Substitutional hydrogen on the oxygen site (H<sub>O</sub>) in wurtzite zinc monoxide (q = +1, defect density 1×10²⁰ cm⁻³, without phonon-carrier scattering) was studied in HSE06 (partly with r2SCAN force constants) + T-matrix and Boltzmann transport (remark: the same calculation in r2SCAN missed its lab check on dopants that give free carriers; the defect's scattering is probably a little low; rough, as an atom is too loosely held to be harmonic), where its average phonon-defect scattering rate at 1.5 THz equals 16 ns⁻¹, its average phonon-defect scattering rate at 2 THz equals 110 ns⁻¹, its average phonon-defect scattering rate at 3 THz equals 35 ns⁻¹ and its average phonon-defect scattering rate at 4 THz equals 53 ns⁻¹.

Within HSE06 (partly with r2SCAN force constants) + T-matrix and Boltzmann transport, substitutional molybdenum on the hafnium site (Mo<sub>Hf</sub>) in monoclinic hafnium(IV) oxide (P2<sub>1</sub>/c, monoclinic) (q = +2, defect density 1×10²⁰ cm⁻³, without phonon-carrier scattering) (remark: the same calculation in r2SCAN missed its lab check on dopants that give free carriers; the defect's scattering is probably a little low; the host's anharmonic force constants fit less well than usual) is found to have an average phonon-defect scattering rate at 1.5 THz of 1.8 ns⁻¹, an average phonon-defect scattering rate at 2 THz of 6.5 ns⁻¹, an average phonon-defect scattering rate at 3 THz of 39 ns⁻¹, an average phonon-defect scattering rate at 4 THz of 58 ns⁻¹, an average phonon-defect scattering rate at 6 THz of 77 ns⁻¹ and an average phonon-defect scattering rate at 8 THz of 120 ns⁻¹.

Within r2SCAN + T-matrix and Boltzmann transport, substitutional silicon on the antimony site (Si<sub>Sb</sub>) in aluminium antimonide (F-43m, cubic) (q = -1, defect density 1×10²⁰ cm⁻³, without phonon-carrier scattering) (remark: this method missed its lab check on dopants that give free carriers; the defect's scattering is probably a little low) is found to have an average phonon-defect scattering rate at 0.5 THz of 0.040 ns⁻¹, an average phonon-defect scattering rate at 1 THz of 0.70 ns⁻¹, an average phonon-defect scattering rate at 1.5 THz of 4.6 ns⁻¹, an average phonon-defect scattering rate at 2 THz of 18 ns⁻¹ and an average phonon-defect scattering rate at 3 THz of 77 ns⁻¹.

Within HSE06 (partly with r2SCAN force constants) + T-matrix and Boltzmann transport, interstitial Fe in zinc-blende GaAs (F-43m) (neutral, 2 unpaired electrons, 1e20 defects/cm³) (remark: the same calculation in r2SCAN missed its lab check; leaves out scattering by the defect's spin or reorientation) is found to have an average phonon-defect scattering rate at 0.5 THz of 0.026 ns⁻¹, an average phonon-defect scattering rate at 1 THz of 0.53 ns⁻¹, an average phonon-defect scattering rate at 1.5 THz of 4.6 ns⁻¹, an average phonon-defect scattering rate at 2 THz of 31 ns⁻¹, an average phonon-defect scattering rate at 3 THz of 36 ns⁻¹ and an average phonon-defect scattering rate at 4 THz of 9.1 ns⁻¹.

A substitutional antimony impurity (Sb<sub>Si</sub>) in diamond cubic elemental silicon (q = +1, defect density 1×10²⁰ cm⁻³, without phonon-carrier scattering) was studied in r2SCAN + T-matrix and Boltzmann transport (remark: this method missed its lab check on dopants that give free carriers), where its average phonon-defect scattering rate at 1 THz equals 0.37 ns⁻¹, its average phonon-defect scattering rate at 1.5 THz equals 2.7 ns⁻¹, its average phonon-defect scattering rate at 2 THz equals 17 ns⁻¹, its average phonon-defect scattering rate at 3 THz equals 300 ns⁻¹, its average phonon-defect scattering rate at 4 THz equals 85 ns⁻¹ and its average phonon-defect scattering rate at 6 THz equals 68 ns⁻¹.

Substitutional iron on the gallium site (Fe<sub>Ga</sub>) in corundum-type gallium sesquioxide (charge q = 0, 2S = 5, n<sub>def</sub> = 1×10²⁰ cm⁻³) was studied in r2SCAN + T-matrix and Boltzmann transport (remark: this method missed its lab check; leaves out scattering by the defect's spin or reorientation), where its average phonon-defect scattering rate at 1.5 THz equals 0.033 ns⁻¹, its average phonon-defect scattering rate at 2 THz equals 0.11 ns⁻¹, its average phonon-defect scattering rate at 3 THz equals 0.68 ns⁻¹, its average phonon-defect scattering rate at 4 THz equals 2.9 ns⁻¹, its average phonon-defect scattering rate at 6 THz equals 2.0 ns⁻¹ and its average phonon-defect scattering rate at 8 THz equals 5.2 ns⁻¹.

B on Be's site in wurtzite BeO (P63mc) (charge +1, no free-carrier scattering, 1e20 defects/cm³) was studied in PBEsol (partly with r2SCAN force constants) + T-matrix and Boltzmann transport (remark: the same calculation in r2SCAN missed its lab check on dopants that give free carriers; the defect's scattering is probably a little low), where its average phonon-defect scattering rate at 3 THz equals 0.044 ns⁻¹, its average phonon-defect scattering rate at 4 THz equals 0.18 ns⁻¹, its average phonon-defect scattering rate at 6 THz equals 1.4 ns⁻¹, its average phonon-defect scattering rate at 8 THz equals 6.3 ns⁻¹, its average phonon-defect scattering rate at 12 THz equals 44 ns⁻¹ and its average phonon-defect scattering rate at 16 THz equals 88 ns⁻¹.

Within HSE06 (partly with r2SCAN force constants) + T-matrix and Boltzmann transport, Ge on C's site in 3C-SiC (F-43m) (charge +2, 2 unpaired electrons, no free-carrier scattering, 1e20 defects/cm³) (remark: the same calculation in r2SCAN missed its lab check on dopants that give free carriers; the defect's scattering is probably a little low; leaves out scattering by the defect's spin or reorientation; rough, as its electronic state depends on the k-points) is found to have an average phonon-defect scattering rate at 2 THz of 0.83 ns⁻¹, an average phonon-defect scattering rate at 3 THz of 7.7 ns⁻¹, an average phonon-defect scattering rate at 4 THz of 160 ns⁻¹, an average phonon-defect scattering rate at 6 THz of 150 ns⁻¹, an average phonon-defect scattering rate at 8 THz of 180 ns⁻¹ and an average phonon-defect scattering rate at 12 THz of 140 ns⁻¹.

A substitutional carbon impurity (C<sub>Ge</sub>) in germanium-I (charge state 0, 1×10²⁰ defects per cm³) was studied in r2SCAN + T-matrix and Boltzmann transport (remark: this method missed its lab check), where its average phonon-defect scattering rate at 0.5 THz equals 0.0099 ns⁻¹, its average phonon-defect scattering rate at 1 THz equals 0.17 ns⁻¹, its average phonon-defect scattering rate at 1.5 THz equals 1.3 ns⁻¹, its average phonon-defect scattering rate at 2 THz equals 12 ns⁻¹, its average phonon-defect scattering rate at 3 THz equals 71 ns⁻¹ and its average phonon-defect scattering rate at 4 THz equals 72 ns⁻¹.

Within r2SCAN + T-matrix and Boltzmann transport, Rh on Al's site in α-Al2O3 (R-3c) (neutral, 1e20 defects/cm³) (remark: this method missed its lab check) is found to have an average phonon-defect scattering rate at 2 THz of 0.82 ns⁻¹, an average phonon-defect scattering rate at 3 THz of 5.0 ns⁻¹, an average phonon-defect scattering rate at 4 THz of 21 ns⁻¹, an average phonon-defect scattering rate at 6 THz of 150 ns⁻¹, an average phonon-defect scattering rate at 8 THz of 110 ns⁻¹ and an average phonon-defect scattering rate at 12 THz of 95 ns⁻¹.

Te on C's site in C (Fd-3m) (charge +2, no free-carrier scattering, 1e20 defects/cm³) was studied in r2SCAN + T-matrix and Boltzmann transport (remark: this method missed its lab check on dopants that give free carriers), where its average phonon-defect scattering rate at 4 THz equals 9.5 ns⁻¹, its average phonon-defect scattering rate at 6 THz equals 500 ns⁻¹, its average phonon-defect scattering rate at 8 THz equals 310 ns⁻¹, its average phonon-defect scattering rate at 12 THz equals 77 ns⁻¹, its average phonon-defect scattering rate at 16 THz equals 110 ns⁻¹ and its average phonon-defect scattering rate at 24 THz equals 110 ns⁻¹.

Within PBEsol (partly with r2SCAN force constants) + T-matrix and Boltzmann transport, substitutional scandium on the magnesium site (Sc<sub>Mg</sub>) in rock salt magnesium monoxide (q = +1, defect density 1×10²⁰ cm⁻³, without phonon-carrier scattering) (remark: the same calculation in r2SCAN missed its lab check on dopants that give free carriers; the defect's scattering is probably a little low) is found to have an average phonon-defect scattering rate at 2 THz of 0.074 ns⁻¹, an average phonon-defect scattering rate at 3 THz of 0.28 ns⁻¹, an average phonon-defect scattering rate at 4 THz of 0.93 ns⁻¹, an average phonon-defect scattering rate at 6 THz of 20 ns⁻¹, an average phonon-defect scattering rate at 8 THz of 60 ns⁻¹ and an average phonon-defect scattering rate at 12 THz of 120 ns⁻¹.

The hydrogen interstitial (H<sub>i</sub>) in zinc blende aluminium arsenide (q = +1, defect density 1×10²⁰ cm⁻³, without phonon-carrier scattering) was studied in PBEsol (partly with r2SCAN force constants) + T-matrix and Boltzmann transport (remark: the same calculation in r2SCAN missed its lab check on dopants that give free carriers; the defect's scattering is probably a little low; rough, as an atom is too loosely held to be harmonic), where its average phonon-defect scattering rate at 0.5 THz equals 46 ns⁻¹, its average phonon-defect scattering rate at 1 THz equals 150 ns⁻¹, its average phonon-defect scattering rate at 1.5 THz equals 44 ns⁻¹, its average phonon-defect scattering rate at 2 THz equals 37 ns⁻¹, its average phonon-defect scattering rate at 3 THz equals 47 ns⁻¹ and its average phonon-defect scattering rate at 4 THz equals 38 ns⁻¹.

The nitrogen interstitial (N<sub>i</sub>) in cubic boron monoarsenide (q = -1, defect density 1×10²⁰ cm⁻³, without phonon-carrier scattering) was studied in r2SCAN + T-matrix and Boltzmann transport (remark: this method missed its lab check on dopants that give free carriers; rough, as an atom is too loosely held to be harmonic), where its average phonon-defect scattering rate at 1.5 THz equals 0.53 ns⁻¹, its average phonon-defect scattering rate at 2 THz equals 2.4 ns⁻¹, its average phonon-defect scattering rate at 3 THz equals 3.4 ns⁻¹, its average phonon-defect scattering rate at 4 THz equals 27 ns⁻¹, its average phonon-defect scattering rate at 6 THz equals 46 ns⁻¹ and its average phonon-defect scattering rate at 8 THz equals 36 ns⁻¹.

Within r2SCAN + T-matrix and Boltzmann transport, the nickel interstitial (Ni<sub>i</sub>) in 2H-aluminium nitride (charge state 0, 1×10²⁰ defects per cm³) (remark: this method missed its lab check) is found to have an average phonon-defect scattering rate at 2 THz of 0.92 ns⁻¹, an average phonon-defect scattering rate at 3 THz of 8.5 ns⁻¹, an average phonon-defect scattering rate at 4 THz of 100 ns⁻¹, an average phonon-defect scattering rate at 6 THz of 79 ns⁻¹, an average phonon-defect scattering rate at 8 THz of 93 ns⁻¹ and an average phonon-defect scattering rate at 12 THz of 99 ns⁻¹.

Within HSE06 (partly with r2SCAN force constants) + T-matrix and Boltzmann transport, the magnesium interstitial (Mg<sub>i</sub>) in zinc blende boron nitride (q = +2, defect density 1×10²⁰ cm⁻³, without phonon-carrier scattering) (remark: the same calculation in r2SCAN missed its lab check on dopants that give free carriers; the defect's scattering is probably a little low; from a small supercell, whose images affect the defect strongly) is found to have an average phonon-defect scattering rate at 3 THz of 0.80 ns⁻¹, an average phonon-defect scattering rate at 4 THz of 2.9 ns⁻¹, an average phonon-defect scattering rate at 6 THz of 24 ns⁻¹, an average phonon-defect scattering rate at 8 THz of 180 ns⁻¹, an average phonon-defect scattering rate at 12 THz of 290 ns⁻¹ and an average phonon-defect scattering rate at 16 THz of 170 ns⁻¹.